A full inhibitor layer of hexafluoroacetylacetone (enol) (bound by Hhfac + OH* → C5HO2F6* + H2O) on a-Al2O3 with an OH site density of 7.2 sites/nm² (2.7 molecules per nm² in a 1.11 nm² surface cell) was studied in r²SCAN+rVV10 (remark: one patch of a glass that a learned potential made; the slab has a lower form), where its mean interatomic distance of the O-Al bonds to the surface equals 1.84 Å, its Bader charge of the largest adsorbed moiety of a molecule, averaged over the molecules equals -0.90 e and its dipole moment change per cell with respect to the uninhibited surface (positive end outward = positive) equals -0.45 e Å.